Simulation summary

1. K2Zr(BO3)2 in R-3m, hole-type charge carriers: r²SCAN+SOC thermoelectric power at 900 K and a carrier density of 1e+18 cm⁻³ 733 μV/K, thermoelectric power at 900 K and a carrier density of 1e+19 cm⁻³ 534 μV/K, thermoelectric power at 900 K and a carrier density of 1e+20 cm⁻³ 337 μV/K, thermoelectric power at 900 K and a carrier density of 1e+21 cm⁻³ 146 μV/K
2. Ba2Sc2O5 in Pbam, electron transport: r²SCAN+SOC thermoelectric power at 900 K and a carrier density of 1e+18 cm⁻³ -678 μV/K, thermoelectric power at 900 K and a carrier density of 1e+19 cm⁻³ -480 μV/K, thermoelectric power at 900 K and a carrier density of 1e+20 cm⁻³ -286 μV/K, thermoelectric power at 900 K and a carrier density of 1e+21 cm⁻³ -113 μV/K
3. Li3AuO3 in P42/mnm, electron transport: r²SCAN+SOC thermoelectric power at 900 K and a carrier density of 1e+18 cm⁻³ -775 μV/K, thermoelectric power at 900 K and a carrier density of 1e+19 cm⁻³ -576 μV/K, thermoelectric power at 900 K and a carrier density of 1e+20 cm⁻³ -378 μV/K, thermoelectric power at 900 K and a carrier density of 1e+21 cm⁻³ -185 μV/K
4. CaInNbO5 in C2/c, electrons: HSE06+SOC thermoelectric power at 900 K and a carrier density of 1e+18 cm⁻³ -650 μV/K, thermoelectric power at 900 K and a carrier density of 1e+19 cm⁻³ -454 μV/K, thermoelectric power at 900 K and a carrier density of 1e+20 cm⁻³ -270 μV/K, thermoelectric power at 900 K and a carrier density of 1e+21 cm⁻³ -149 μV/K
5. Sr5Si3 in I4/mcm, electrons: r²SCAN+SOC (remark: The undoped crystal's own electrons and holes change the coefficient by 10 μV/K or more up to 10²¹ per cm³ at 300 K, up to 10²¹ at 600 K and up to 10²¹ at 900 K, and the second set's often at heavier doping and lower temperature too. Those values, of which some even have their sign reversed, hang on the overlap, and on giving electrons and holes the same relaxation time. r2SCAN can close a real gap. HSE06 gives these bands no gap) thermoelectric power at 900 K and a carrier density of 1e+18 cm⁻³ 0 μV/K, thermoelectric power at 900 K and a carrier density of 1e+19 cm⁻³ 0 μV/K, thermoelectric power at 900 K and a carrier density of 1e+20 cm⁻³ -2 μV/K, thermoelectric power at 900 K and a carrier density of 1e+21 cm⁻³ -24 μV/K
6. bismuth diselenide in C2/m, hole-type charge carriers: r²SCAN+SOC (remark: The undoped crystal's own electrons and holes change the coefficient by 10 μV/K or more up to 10¹⁹ per cm³ at 600 K and up to 10²⁰ at 900 K, and the second set's often at heavier doping and lower temperature too. Those values, of which some even have their sign reversed, hang on the gap, and on giving electrons and holes the same relaxation time. r2SCAN usually makes a gap too narrow. HSE06 gives these bands a gap of 0.45 eV) thermoelectric power at 900 K and a carrier density of 1e+18 cm⁻³ -28 μV/K, thermoelectric power at 900 K and a carrier density of 1e+19 cm⁻³ 79 μV/K, thermoelectric power at 900 K and a carrier density of 1e+20 cm⁻³ 290 μV/K, thermoelectric power at 900 K and a carrier density of 1e+21 cm⁻³ 138 μV/K
7. Cs2KSmCl6 in Fm-3m, hole-type charge carriers: r²SCAN+SOC thermoelectric power at 900 K and a carrier density of 1e+18 cm⁻³ 831 μV/K, thermoelectric power at 900 K and a carrier density of 1e+19 cm⁻³ 633 μV/K, thermoelectric power at 900 K and a carrier density of 1e+20 cm⁻³ 434 μV/K, thermoelectric power at 900 K and a carrier density of 1e+21 cm⁻³ 236 μV/K
8. NaIn in Fd-3m, hole-type charge carriers: HSE06+SOC thermoelectric power at 900 K and a carrier density of 1e+18 cm⁻³ -34 μV/K, thermoelectric power at 900 K and a carrier density of 1e+19 cm⁻³ -34 μV/K, thermoelectric power at 900 K and a carrier density of 1e+20 cm⁻³ -31 μV/K, thermoelectric power at 900 K and a carrier density of 1e+21 cm⁻³ 9 μV/K
9. Sr3Al2Sn2 in Immm, hole-type charge carriers: HSE06+SOC thermoelectric power at 900 K and a carrier density of 1e+18 cm⁻³ -7 μV/K, thermoelectric power at 900 K and a carrier density of 1e+19 cm⁻³ -7 μV/K, thermoelectric power at 900 K and a carrier density of 1e+20 cm⁻³ -8 μV/K, thermoelectric power at 900 K and a carrier density of 1e+21 cm⁻³ -11 μV/K
10. Rb2BaMo2O8 in R-3m, hole-type charge carriers: r²SCAN+SOC (remark: The holes are so heavy that they may hop rather than move in bands, which the calculation assumes) thermoelectric power at 900 K and a carrier density of 1e+18 cm⁻³ 885 μV/K, thermoelectric power at 900 K and a carrier density of 1e+19 cm⁻³ 686 μV/K, thermoelectric power at 900 K and a carrier density of 1e+20 cm⁻³ 488 μV/K, thermoelectric power at 900 K and a carrier density of 1e+21 cm⁻³ 291 μV/K
11. pyrochlore bismuth pyrostannate in Fd-3m, hole-type charge carriers: r²SCAN+SOC (remark: The holes are so heavy that they may hop rather than move in bands, which the calculation assumes) thermoelectric power at 900 K and a carrier density of 1e+18 cm⁻³ 845 μV/K, thermoelectric power at 900 K and a carrier density of 1e+19 cm⁻³ 647 μV/K, thermoelectric power at 900 K and a carrier density of 1e+20 cm⁻³ 448 μV/K, thermoelectric power at 900 K and a carrier density of 1e+21 cm⁻³ 246 μV/K
12. sodium diselenide in P63/mmc, hole-type charge carriers: HSE06+SOC thermoelectric power at 900 K and a carrier density of 1e+18 cm⁻³ 741 μV/K, thermoelectric power at 900 K and a carrier density of 1e+19 cm⁻³ 547 μV/K, thermoelectric power at 900 K and a carrier density of 1e+20 cm⁻³ 354 μV/K, thermoelectric power at 900 K and a carrier density of 1e+21 cm⁻³ 180 μV/K
13. SnB2S4 in Cccm, electrons: HSE06+SOC thermoelectric power at 900 K and a carrier density of 1e+18 cm⁻³ -734 μV/K, thermoelectric power at 900 K and a carrier density of 1e+19 cm⁻³ -536 μV/K, thermoelectric power at 900 K and a carrier density of 1e+20 cm⁻³ -340 μV/K, thermoelectric power at 900 K and a carrier density of 1e+21 cm⁻³ -156 μV/K
14. ZnGa2TeSe3 in P1, holes: HSE06+SOC thermoelectric power at 900 K and a carrier density of 1e+18 cm⁻³ 639 μV/K, thermoelectric power at 900 K and a carrier density of 1e+19 cm⁻³ 442 μV/K, thermoelectric power at 900 K and a carrier density of 1e+20 cm⁻³ 258 μV/K, thermoelectric power at 900 K and a carrier density of 1e+21 cm⁻³ 120 μV/K
15. Sr3TeS2 in P-3m1, electron transport: HSE06+SOC thermoelectric power at 900 K and a carrier density of 1e+18 cm⁻³ -632 μV/K, thermoelectric power at 900 K and a carrier density of 1e+19 cm⁻³ -435 μV/K, thermoelectric power at 900 K and a carrier density of 1e+20 cm⁻³ -242 μV/K, thermoelectric power at 900 K and a carrier density of 1e+21 cm⁻³ -82 μV/K
16. NaZnSiO3(OH) in P212121, electron transport: r²SCAN+SOC thermoelectric power at 900 K and a carrier density of 1e+18 cm⁻³ -535 μV/K, thermoelectric power at 900 K and a carrier density of 1e+19 cm⁻³ -339 μV/K, thermoelectric power at 900 K and a carrier density of 1e+20 cm⁻³ -157 μV/K